Relaxed structures from a DFT study of interstitial Cl at the perfect 60° dislocation in Si (Fd-3m)

They can include metastable forms and reference structures, such as a clean host or a free molecule. Learned potentials proposed many of the starting structures, and made any amorphous part.

The defect in the dipole's cell (ClSi576, charge -1), relaxed in r2SCAN:
577
Lattice="18.2425 -18.9558 -1.0481 21.6862 18.9558 0.6063 0 0 15.3992" pbc="T T T"
Si 23.809 -0.395 -0.181
Si 25.955 0.445 -0.19
Si 17.601 -2.76 -0.06
Si 19.862 -16.195 0.015
Si 22.133 -15.39 0.024
Si 15.455 -3.598 0.007
Si 22.035 -3.564 -0.017
Si 24.221 -2.738 0.024
Si 15.526 -15.432 0.07
Si 15.658 -13.083 0.137
Si 22.289 -13.026 0.073
Si 24.555 -12.264 0.112
Si 17.86 -12.249 0.09
Si 17.888 -9.892 0.108
Si 24.59 -9.873 0.108
Si 20.095 -9.085 0.083
Si 13.487 -6.836 0.145
Si 20.027 -6.725 0.052
Si 26.822 -6.654 0.122
Si 15.627 -5.95 0.087
Si 22.234 -5.927 0.053
Si 29.07 -3.326 0.116
Si 11.281 -3.181 0.139
Si 13.538 -9.154 0.175
Si 26.842 -9.075 0.167
Si 29.073 -5.768 0.19
Si 11.338 -9.882 0.343
Si 31.545 -2.61 0.348
Si 10.88 -0.932 0.327
Si 9.115 -6.141 0.481
Si 38.849 -0.429 0.529
Si 32.284 -0.316 0.455
Si 34.559 0.403 0.525
Si 6.899 -6.782 0.603
Si 9.126 -3.854 0.586
Si 34.993 2.736 0.735
Si 4.974 -2.736 0.756
Si 30.816 3.842 0.898
Si 33.036 6.768 0.883
Si 5.43 -0.402 0.968
Si 7.702 0.319 1.034
Si 1.175 0.423 0.981
Si 30.819 6.127 1.002
Si 29.079 0.893 1.127
Si 8.405 2.626 1.133
Si 28.592 9.866 1.14
Si 28.663 3.142 1.329
Si 10.838 3.295 1.341
Si 10.841 5.748 1.295
Si 26.444 6.807 1.335
Si 13.081 9.062 1.314
Si 26.395 9.128 1.306
Si 24.289 13.071 1.35
Si 17.672 5.912 1.434
Si 24.298 5.934 1.396
Si 13.089 6.637 1.358
Si 19.884 6.708 1.432
Si 19.83 9.069 1.402
Si 15.336 9.858 1.373
Si 22.041 9.877 1.377
Si 15.385 12.25 1.374
Si 22.084 12.235 1.397
Si 17.66 13.015 1.414
Si 24.444 15.424 1.421
Si 15.614 2.727 1.494
Si 22.307 2.751 1.544
Si 17.823 3.547 1.515
Si 24.461 3.582 1.478
Si 17.888 15.375 1.498
Si 20.148 16.191 1.491
Si 13.96 -0.456 1.673
Si 20.526 -0.409 1.728
Si 27.198 -0.287 1.748
Si 16.099 0.39 1.662
Si 22.705 0.41 1.737
Si 18.791 -15.392 1.948
Si 18.718 -3.569 1.887
Si 25.524 -3.497 1.938
Si 14.352 -2.808 1.924
Si 20.894 -2.758 1.882
Si 16.564 -16.242 1.973
Si 18.95 -13.035 2.003
Si 21.182 -12.23 1.997
Si 21.22 -9.865 2.006
Si 16.791 -9.1 2.038
Si 23.455 -9.075 2.022
Si 16.722 -6.747 2.013
Si 23.406 -6.697 1.984
Si 18.903 -5.928 1.969
Si 25.639 -5.88 2.023
Si 12.343 -3.91 2.045
Si 27.774 -2.606 1.988
Si 14.59 -12.268 2.069
Si 14.61 -9.931 2.096
Si 27.971 -9.919 2.11
Si 30.222 -6.623 2.136
Si 12.422 -6.192 2.122
Si 32.508 -5.883 2.242
Si 10.232 -9.165 2.306
Si 32.641 -3.5 2.282
Si 34.991 -2.762 2.348
Si 31.198 0.704 2.268
Si 10.216 -6.863 2.366
Si 35.544 -0.44 2.445
Si 8.111 -2.946 2.546
Si 37.803 0.381 2.46
Si 5.852 -5.959 2.551
Si 5.924 -3.63 2.646
Si 33.984 3.606 2.675
Si 10.835 -0.899 2.772
Si 31.776 2.931 2.762
Si 34.069 5.938 2.777
Si 2.21 -0.394 2.905
Si 4.484 0.419 2.94
Si 8.559 -0.663 2.954
Si 4.974 2.751 2.996
Si 29.722 6.824 2.978
Si 29.693 9.128 3.037
Si 7.309 3.475 3.06
Si 7.428 5.863 3.093
Si 27.56 6.033 3.24
Si 9.709 6.604 3.197
Si 11.955 9.903 3.22
Si 25.306 9.93 3.226
Si 12.143 2.627 3.321
Si 14.28 5.878 3.305
Si 16.514 6.69 3.345
Si 23.19 6.726 3.319
Si 16.473 9.069 3.31
Si 23.132 9.08 3.294
Si 18.712 9.854 3.327
Si 18.762 12.22 3.339
Si 25.333 12.259 3.259
Si 21.001 13.026 3.333
Si 25.568 2.796 3.418
Si 14.388 3.495 3.383
Si 21.17 3.56 3.447
Si 27.665 3.704 3.366
Si 21.005 5.917 3.363
Si 21.198 15.383 3.404
Si 23.429 16.228 3.378
Si 12.676 0.307 3.5
Si 18.986 2.751 3.461
Si 17.205 -0.42 3.628
Si 19.369 0.404 3.621
Si 23.927 -0.387 3.68
Si 26.102 0.487 3.683
Si 22.088 -3.552 3.811
Si 17.595 -2.766 3.793
Si 24.307 -2.737 3.832
Si 19.858 -16.192 3.86
Si 15.501 -15.437 3.902
Si 22.127 -15.38 3.87
Si 22.289 -13.019 3.919
Si 17.856 -12.251 3.935
Si 20.099 -9.082 3.929
Si 20.036 -6.719 3.895
Si 15.622 -5.958 3.941
Si 22.248 -5.919 3.894
Si 15.455 -3.604 3.85
Si 11.204 -3 3.855
Si 15.649 -13.083 3.973
Si 24.555 -12.256 3.957
Si 17.889 -9.892 3.954
Si 24.594 -9.867 3.955
Si 26.845 -9.07 4.014
Si 13.497 -6.878 4.049
Si 26.832 -6.647 3.967
Si 29.081 -5.759 4.029
Si 29.079 -3.311 3.979
Si 13.539 -9.189 4.054
Si 11.333 -9.911 4.198
Si 31.51 -2.64 4.194
Si 32.092 -0.31 4.21
Si 9.123 -6.095 4.319
Si 34.439 0.403 4.327
Si 6.909 -6.755 4.445
Si 9.118 -3.795 4.412
Si 38.837 -0.438 4.367
Si 5.008 -2.739 4.62
Si 34.96 2.726 4.563
Si 33.023 6.735 4.738
Si 1.148 0.431 4.816
Si 30.818 3.773 4.773
Si 5.54 -0.415 4.858
Si 30.808 6.074 4.864
Si 7.878 0.297 4.972
Si 8.439 2.632 4.992
Si 28.595 9.89 4.985
Si 10.847 5.751 5.149
Si 26.433 6.843 5.133
Si 26.392 9.158 5.128
Si 10.853 3.302 5.199
Si 24.298 5.941 5.239
Si 13.092 6.637 5.21
Si 13.082 9.06 5.164
Si 15.333 9.859 5.226
Si 22.043 9.873 5.227
Si 15.382 12.25 5.225
Si 22.087 12.233 5.246
Si 24.296 13.064 5.209
Si 15.603 2.727 5.342
Si 28.735 2.963 5.328
Si 24.451 3.587 5.328
Si 17.668 5.908 5.284
Si 19.883 6.704 5.284
Si 19.83 9.067 5.252
Si 17.651 13.012 5.264
Si 17.83 15.373 5.315
Si 24.472 15.419 5.28
Si 20.108 16.188 5.324
Si 22.3 2.756 5.383
Si 17.819 3.541 5.365
Si 13.828 -0.501 5.495
Si 15.994 0.379 5.496
Si 22.703 0.414 5.542
Si 20.537 -0.409 5.552
Si 18.722 -3.573 5.721
Si 20.896 -2.76 5.698
Si 27.257 -0.316 5.687
Si 16.548 -16.237 5.809
Si 18.783 -15.397 5.792
Si 21.179 -12.234 5.846
Si 23.402 -6.703 5.832
Si 18.909 -5.93 5.813
Si 12.271 -3.742 5.81
Si 25.519 -3.508 5.789
Si 14.354 -2.811 5.764
Si 18.945 -13.039 5.85
Si 14.607 -12.283 5.923
Si 21.217 -9.868 5.854
Si 16.796 -9.099 5.886
Si 23.453 -9.08 5.87
Si 16.729 -6.745 5.86
Si 12.373 -6.067 5.938
Si 25.636 -5.889 5.868
Si 27.774 -2.638 5.858
Si 14.627 -9.957 5.954
Si 27.972 -9.915 5.958
Si 30.222 -6.616 5.98
Si 10.234 -9.148 6.145
Si 32.507 -5.871 6.094
Si 32.639 -3.483 6.135
Si 10.207 -6.844 6.205
Si 34.991 -2.756 6.194
Si 35.504 -0.427 6.245
Si 31.398 0.646 6.227
Si 37.783 0.385 6.282
Si 5.869 -5.954 6.408
Si 8.172 -2.946 6.423
Si 29.117 0.862 6.427
Si 5.968 -3.621 6.513
Si 34.029 3.613 6.535
Si 31.839 2.93 6.636
Si 34.085 5.941 6.63
Si 2.191 -0.39 6.719
Si 4.444 0.433 6.741
Si 4.975 2.757 6.832
Si 29.712 6.843 6.815
Si 8.762 -0.721 6.913
Si 7.31 3.491 6.898
Si 7.427 5.874 6.936
Si 29.696 9.145 6.877
Si 9.71 6.612 7.044
Si 27.591 3.869 7.141
Si 27.51 6.156 7.063
Si 23.137 9.082 7.145
Si 11.956 9.908 7.068
Si 25.322 9.907 7.085
Si 25.35 12.247 7.114
Si 12.146 2.595 7.18
Si 14.385 3.484 7.237
Si 14.277 5.869 7.157
Si 21.013 5.914 7.214
Si 16.51 6.684 7.195
Si 23.199 6.728 7.17
Si 16.472 9.063 7.157
Si 18.709 9.851 7.174
Si 18.761 12.215 7.182
Si 20.997 13.023 7.177
Si 21.194 15.379 7.221
Si 23.417 16.232 7.203
Si 18.99 2.749 7.31
Si 25.562 2.797 7.256
Si 21.176 3.554 7.299
Si 17.205 -0.417 7.442
Si 12.74 0.279 7.426
Si 19.381 0.402 7.448
Si 23.805 -0.393 7.51
Si 25.952 0.448 7.502
Si 22.032 -3.567 7.637
Si 17.601 -2.761 7.632
Si 24.217 -2.741 7.629
Si 19.862 -16.196 7.701
Si 22.133 -15.391 7.717
Si 20.025 -6.727 7.744
Si 22.231 -5.929 7.737
Si 15.454 -3.599 7.704
Si 15.524 -15.434 7.763
Si 15.657 -13.084 7.832
Si 22.289 -13.027 7.767
Si 24.555 -12.264 7.808
Si 17.859 -12.25 7.785
Si 17.887 -9.893 7.803
Si 24.59 -9.874 7.804
Si 20.094 -9.087 7.777
Si 13.486 -6.838 7.843
Si 26.823 -6.656 7.814
Si 15.626 -5.952 7.784
Si 11.282 -3.181 7.843
Si 13.536 -9.156 7.873
Si 26.842 -9.076 7.862
Si 29.075 -5.767 7.877
Si 29.07 -3.323 7.854
Si 11.336 -9.887 8.04
Si 10.881 -0.932 8.029
Si 31.551 -2.613 8.071
Si 32.285 -0.316 8.146
Si 9.114 -6.141 8.181
Si 38.851 -0.43 8.193
Si 34.561 0.4 8.215
Si 6.899 -6.782 8.303
Si 9.127 -3.854 8.289
Si 34.992 2.735 8.428
Si 4.974 -2.736 8.452
Si 30.809 3.83 8.594
Si 33.031 6.762 8.577
Si 5.43 -0.402 8.664
Si 7.702 0.319 8.733
Si 1.177 0.422 8.662
Si 30.813 6.119 8.7
Si 8.405 2.625 8.831
Si 28.592 9.866 8.84
Si 29.077 0.864 8.886
Si 28.658 3.12 9.045
Si 10.838 3.294 9.04
Si 10.841 5.747 8.994
Si 26.441 6.81 9.037
Si 13.083 9.06 9.01
Si 26.394 9.13 9.007
Si 24.289 13.071 9.046
Si 17.672 5.911 9.131
Si 24.296 5.935 9.096
Si 13.09 6.636 9.059
Si 19.885 6.707 9.131
Si 19.83 9.069 9.099
Si 15.337 9.856 9.073
Si 22.041 9.876 9.075
Si 15.388 12.247 9.068
Si 22.084 12.235 9.092
Si 17.663 13.013 9.11
Si 17.894 15.375 9.127
Si 24.443 15.424 9.113
Si 15.615 2.726 9.194
Si 22.305 2.75 9.242
Si 17.824 3.546 9.213
Si 24.458 3.582 9.177
Si 20.153 16.19 9.157
Si 13.963 -0.457 9.373
Si 20.519 -0.411 9.421
Si 16.101 0.389 9.361
Si 22.696 0.408 9.429
Si 27.154 -0.292 9.456
Si 18.803 -15.392 9.64
Si 18.723 -3.569 9.574
Si 25.359 -3.538 9.575
Si 14.357 -2.809 9.624
Si 20.901 -2.76 9.557
Si 27.539 -2.66 9.577
Si 16.579 -16.233 9.661
Si 18.95 -13.036 9.699
Si 21.181 -12.236 9.693
Si 21.21 -9.874 9.703
Si 16.794 -9.098 9.734
Si 23.442 -9.091 9.717
Si 16.722 -6.746 9.709
Si 23.377 -6.719 9.677
Si 18.904 -5.928 9.663
Si 25.6 -5.909 9.701
Si 12.347 -3.911 9.746
Si 14.595 -12.264 9.766
Si 14.611 -9.928 9.794
Si 27.969 -9.919 9.807
Si 30.225 -6.617 9.817
Si 12.423 -6.193 9.822
Si 32.799 -3.519 9.902
Si 10.232 -9.167 10.005
Si 32.53 -5.892 9.953
Si 35.11 -2.757 10.018
Si 31.251 0.716 9.977
Si 10.217 -6.865 10.066
Si 35.603 -0.421 10.118
Si 37.849 0.387 10.139
Si 8.108 -2.946 10.248
Si 5.851 -5.957 10.251
Si 5.92 -3.628 10.347
Si 33.999 3.618 10.371
Si 10.835 -0.899 10.474
Si 31.786 2.952 10.464
Si 34.072 5.947 10.473
Si 2.205 -0.393 10.595
Si 4.481 0.418 10.634
Si 8.557 -0.662 10.654
Si 4.971 2.751 10.692
Si 29.72 6.822 10.677
Si 29.693 9.126 10.736
Si 7.308 3.474 10.757
Si 7.426 5.862 10.79
Si 27.555 6.035 10.942
Si 9.709 6.604 10.895
Si 11.958 9.903 10.918
Si 25.304 9.935 10.926
Si 12.143 2.626 11.021
Si 14.281 5.877 11.005
Si 16.516 6.688 11.044
Si 23.189 6.727 11.019
Si 16.477 9.066 11.007
Si 23.131 9.082 10.994
Si 18.714 9.854 11.025
Si 18.769 12.22 11.032
Si 25.331 12.263 10.958
Si 21.005 13.028 11.029
Si 25.56 2.797 11.12
Si 14.389 3.494 11.083
Si 21.17 3.558 11.147
Si 27.658 3.706 11.069
Si 21.004 5.916 11.063
Si 21.195 15.386 11.085
Si 23.427 16.229 11.068
Si 12.677 0.306 11.2
Si 18.986 2.749 11.161
Si 17.207 -0.422 11.328
Si 19.37 0.402 11.321
Si 23.896 -0.39 11.379
Si 26.066 0.483 11.386
Si 22.049 -3.559 11.509
Si 17.61 -2.766 11.493
Si 24.25 -2.743 11.527
Si 19.858 -16.193 11.559
Si 15.56 -15.395 11.601
Si 22.126 -15.387 11.57
Si 22.281 -13.027 11.619
Si 17.873 -12.238 11.635
Si 20.1 -9.081 11.628
Si 20.029 -6.72 11.595
Si 15.626 -5.958 11.64
Si 22.237 -5.924 11.593
Si 15.466 -3.604 11.55
Si 28.389 -3.552 11.628
Si 11.205 -3 11.555
Si 15.67 -13.053 11.673
Si 24.547 -12.27 11.657
Si 17.892 -9.883 11.654
Si 24.572 -9.886 11.654
Si 26.821 -9.102 11.712
Si 13.5 -6.878 11.748
Si 26.764 -6.689 11.663
Si 29.029 -5.859 11.72
Cl 30.06 -2.087 11.663
Si 13.541 -9.189 11.753
Si 11.335 -9.911 11.897
Si 32.258 -2.452 11.907
Si 32.379 -0.101 11.92
Si 9.123 -6.095 12.018
Si 34.644 0.516 12.037
Si 6.909 -6.754 12.144
Si 9.118 -3.795 12.112
Si 38.849 -0.433 12.067
Si 4.999 -2.738 12.32
Si 35.031 2.818 12.268
Si 33.025 6.735 12.438
Si 1.157 0.429 12.516
Si 30.815 3.775 12.475
Si 5.531 -0.414 12.558
Si 30.808 6.076 12.564
Si 7.872 0.297 12.672
Si 8.436 2.632 12.692
Si 28.594 9.891 12.684
Si 10.846 5.751 12.849
Si 26.429 6.849 12.831
Si 26.39 9.163 12.827
Si 10.852 3.301 12.898
Si 24.297 5.942 12.94
Si 13.093 6.638 12.909
Si 13.084 9.062 12.864
Si 15.34 9.852 12.926
Si 22.042 9.877 12.927
Si 15.402 12.24 12.926
Si 22.086 12.237 12.947
Si 24.295 13.068 12.909
Si 15.604 2.726 13.042
Si 28.732 2.953 13.02
Si 24.447 3.587 13.031
Si 17.67 5.907 12.984
Si 19.883 6.704 12.985
Si 19.831 9.068 12.952
Si 17.669 13.008 12.964
Si 17.879 15.367 13.017
Si 24.46 15.424 12.981
Si 20.139 16.189 13.024
Si 22.297 2.755 13.085
Si 17.82 3.54 13.065
Si 13.83 -0.502 13.196
Si 15.996 0.377 13.197
Si 20.532 -0.412 13.258
Si 22.696 0.412 13.252
Si 18.728 -3.572 13.433
Si 20.904 -2.76 13.421
Si 27.226 -0.326 13.375
Si 16.563 -16.228 13.52
Si 18.795 -15.395 13.499
Si 21.178 -12.238 13.549
Si 23.377 -6.72 13.537
Si 18.912 -5.929 13.518
Si 12.275 -3.742 13.508
Si 25.368 -3.539 13.533
Si 14.359 -2.811 13.462
Si 18.946 -13.038 13.554
Si 14.613 -12.277 13.625
Si 21.208 -9.874 13.557
Si 16.799 -9.096 13.588
Si 23.441 -9.093 13.574
Si 16.731 -6.743 13.562
Si 12.375 -6.067 13.637
Si 25.603 -5.911 13.584
Si 27.562 -2.68 13.636
Si 14.629 -9.952 13.656
Si 27.968 -9.914 13.66
Si 30.218 -6.607 13.694
Si 10.236 -9.148 13.845
Si 32.522 -5.876 13.782
Si 10.209 -6.844 13.904
Si 32.785 -3.497 13.925
Si 35.097 -2.748 13.923
Si 31.437 0.659 13.93
Si 35.561 -0.409 13.977
Si 37.826 0.393 14.002
Si 5.868 -5.953 14.107
Si 8.168 -2.946 14.121
Si 29.131 0.833 14.07
Si 5.964 -3.62 14.212
Si 34.039 3.627 14.243
Si 31.845 2.945 14.339
Si 34.089 5.952 14.334
Si 2.184 -0.389 14.43
Si 4.44 0.431 14.446
Si 4.971 2.757 14.536
Si 29.713 6.844 14.516
Si 8.759 -0.721 14.612
Si 7.307 3.489 14.6
Si 7.424 5.873 14.638
Si 29.696 9.146 14.576
Si 9.709 6.611 14.744
Si 27.588 3.871 14.829
Si 27.51 6.157 14.756
Si 23.137 9.083 14.846
Si 11.956 9.909 14.767
Si 25.322 9.91 14.786
Si 25.349 12.249 14.815
Si 12.145 2.595 14.879
Si 14.384 3.484 14.936
Si 14.277 5.87 14.857
Si 21.013 5.915 14.914
Si 16.511 6.683 14.896
Si 23.198 6.73 14.87
Si 16.475 9.061 14.86
Si 18.711 9.851 14.876
Si 18.766 12.216 14.889
Si 21 13.025 14.882
Si 21.187 15.382 14.943
Si 23.412 16.233 14.915
Si 18.99 2.749 15.012
Si 25.562 2.795 14.956
Si 21.176 3.555 15.001
Si 17.205 -0.417 15.146
Si 12.739 0.279 15.124
Si 19.382 0.402 15.155
